Calculated properties

gas-phase dissociative electron attachment e⁻ + SbH2(OMe) → SbH2⁻ + OCH3 | B2GP-PLYP-D3(BJ)//ωB97X-D3(BJ) (remark: not checked against measurements) | thermochemical threshold energy at 0 K: 1.49 eV
gas-phase dissociative electron attachment e⁻ + Si(nPr)Cl → Si(nPr) + Cl⁻ | B2GP-PLYP-D3(BJ)//ωB97X-D3(BJ) (remark: not checked against measurements) | thermochemical threshold energy at 0 K: 0.96 eV
gas-phase dissociative ionization e⁻ + EtOH → CH2OH + CH3⁺ + 2 e⁻, parent molecule: ethanol | ωB97M-V//ωB97X-D3(BJ) | thermochemical threshold energy at 0 K: 13.41 eV
gas-phase dissociative electron attachment e⁻ + Se(OMe) → Se⁻ + OCH3 | B2GP-PLYP-D3(BJ)//ωB97X-D3(BJ) (remark: not checked against measurements) | thermochemical threshold energy at 0 K: 0.43 eV
gas-phase ion-pair formation e⁻ + HfEt(NMe2)2 → HfEt(NMe2)⁺ (rearranged) + NMe2⁻ + e⁻ | B2GP-PLYP-D3(BJ)//ωB97X-D3(BJ) (remark: not checked against measurements) | thermochemical threshold energy at 0 K: 9.26 eV
electron-induced dipolar dissociation of gaseous S(O)H2 into H⁻ and S(O)H⁺ | PBE0-D3(BJ)//ωB97X-D3(BJ) (remark: not checked against measurements) | thermochemical threshold energy at 0 K: 11.93 eV
dissociative attachment process e + GeH2(SiH3) → H + GeH(SiH3)⁻ in the gas phase | r²SCAN-D4//ωB97X-D3(BJ) (remark: not checked against measurements) | thermochemical threshold energy at 0 K: 0.92 eV
dissociative attachment process e + SbO2Br → Br + SbO2⁻ in the gas phase | B2GP-PLYP-D3(BJ)//ωB97X-D3(BJ) (remark: not checked against measurements) | thermochemical threshold energy at 0 K: -1.49 eV
ionizing collision of an electron with a free WO2Br molecule producing WOBr + O⁺ + 2e | ωB97M-V//ωB97X-D3(BJ) (remark: not checked against measurements) | thermochemical threshold energy at 0 K: 20.76 eV
dissociative electron attachment to gas-phase SbH2Cl yielding H⁻ and SbHCl | ωB97M-V//ωB97X-D3(BJ) (remark: not checked against measurements) | thermochemical threshold energy at 0 K: 1.91 eV
gas-phase ion-pair formation e⁻ + GaMe2(SH) → GaMe(SH)⁺ + CH3⁻ + e⁻ | CCSD(T)//ωB97X-D3(BJ) (remark: not checked against measurements) | thermochemical threshold energy at 0 K: 9.80 eV
gas-phase dissociative electron attachment e⁻ + Hnacnac → CH3NHCCHC(CH3)NCH3⁻ + CH3, parent molecule: N,N'-dimethyl-2,4-pentanediimine (enamine) | ωB97M-V//ωB97X-D3(BJ) (remark: not checked against measurements) | thermochemical threshold energy at 0 K: 2.98 eV
gas-phase dissociative ionization e⁻ + YCp3 → YCp2⁺ + Cp + 2 e⁻ | r²SCAN-D4//ωB97X-D3(BJ) (remark: not checked against measurements) | thermochemical threshold energy at 0 K: 8.67 eV
gas-phase dissociative electron attachment e⁻ + Ta(NMe2)5 → Ta(NMe2)4 + NMe2⁻ | r²SCAN-D4//ωB97X-D3(BJ) (remark: not checked against measurements) | thermochemical threshold energy at 0 K: 2.40 eV
gas-phase dissociative electron attachment e⁻ + GaMe2Et → GaMe2 + C2H5⁻ | CCSD(T)//ωB97X-D3(BJ) (remark: not checked against measurements) | thermochemical threshold energy at 0 K: 3.30 eV
gas-phase dissociative electron attachment e⁻ + SnHEt → SnH⁻ + C2H5 | B2GP-PLYP-D3(BJ)//ωB97X-D3(BJ) (remark: not checked against measurements) | thermochemical threshold energy at 0 K: 1.02 eV
dissociative electron attachment to gas-phase BFBr2 yielding Br⁻ and BFBr | PBE0-D3(BJ)//ωB97X-D3(BJ) (remark: not checked against measurements) | thermochemical threshold energy at 0 K: 1.00 eV
the gas-phase dissociative ionization e⁻ + SnCl2(OMe) → SnCl2⁺ + OCH3 + 2 e⁻ | ωB97M-V//ωB97X-D3(BJ) (remark: not checked against measurements) | thermochemical threshold energy at 0 K: 11.20 eV
gas-phase dissociative ionization e⁻ + Ru(CO)4(NMe3) → Ru(CO)4 + NMe3⁺ + 2 e⁻ | r²SCAN-D4//ωB97X-D3(BJ) (remark: not checked against measurements) | thermochemical threshold energy at 0 K: 8.57 eV
gas-phase dissociative ionization e⁻ + SbHMe → SbH⁺ + CH3 + 2 e⁻ | B2GP-PLYP-D3(BJ)//ωB97X-D3(BJ) (remark: not checked against measurements) | thermochemical threshold energy at 0 K: 10.73 eV
e + SiCl3(OH) → Cl + SiCl2(OH)+ + 2e (dissociative ionization, gas phase) | r²SCAN-D4//ωB97X-D3(BJ) (remark: not checked against measurements) | thermochemical threshold energy at 0 K: 12.29 eV
dissociative attachment process e + IrF3Cl → F + IrF2Cl⁻ in the gas phase | r²SCAN-D4//ωB97X-D3(BJ) (remark: not checked against measurements; a ground state's spin is unsure) | thermochemical threshold energy at 0 K: 1.12 eV
the gas-phase dissociative ionization e⁻ + ZnMe(SiH3) → ZnMe + SiH3⁺ + 2 e⁻ | PBE0-D3(BJ)//ωB97X-D3(BJ) (remark: not checked against measurements) | thermochemical threshold energy at 0 K: 11.11 eV
gas-phase dissociative ionization e⁻ + InMe2(OiPr) → InMe2⁺ + OiPr + 2 e⁻ | CCSD(T)//ωB97X-D3(BJ) (remark: not checked against measurements) | thermochemical threshold energy at 0 K: 9.45 eV